We ran r2SCAN+rVV10 on a (110) slab of cubic Ta3Ru8Al3Sn2 (Pm-3m) and found that its surface energy is 2.68 J/m2.